DFT results

formula & symmetry & system & theory & remark & result \\
\hline
CaIn4Ir & Pmma, #51 & - & r2SCAN & - & cell volume per atom 23.2 Å^3/atom \\
HfPdRhSn & F-43m, #216 & - & PET-OMAD-S (machine-learned potential) & - & cell volume per atom 16.9 Å^3/atom \\
AsNb7P7Ta & P2, #3 & neutral As-on-Nb antisite defect (site 3 of 5), supercell of 32 atoms & HSE03 & - & N(E) within ~0.4 eV of E_F 0.280 states/eV per atom \\
NiZn3Zr4 & P4/mmm, #123 & (110) slab, slab thickness = 6.9 Å & r2SCAN & - & mean nearest-neighbor separation 2.763 Å; slab thickness d between the centres of the outermost atoms 4.862 Å; shortest interatomic contact 2.542 Å \\
Sc2Cu2Sn & P4/mbm & - & PET-MAD-S 1.6 (machine-learned potential) & - & elastic stiffness constant C44 57.30 GPa; Hill-averaged Poisson ratio 0.304; polycrystalline P-wave velocity 4.571 km s⁻¹; transverse elastic wave velocity in the polycrystal 2.425 km s⁻¹; Θ_D (elastic) 308.3 K \\
CaPdAuGa2 & P4/nmm & - & r2SCAN & - & heat of formation -0.71 eV atom⁻¹ \\
N5Ta3V2 & P-6m2, #187 & - & HSE06 & - & N(E) within ~0.4 eV of E_F 0.042 states/eV per atom \\
Cd2MgS6Zn3 & P3m1, #156 & neutral missing Cd atom (site 1 of 2), 48-atom supercell, elemental reference states & LDA & doubtful: it includes the strain energy of another functional's geometry & formation energy 3.82 eV \\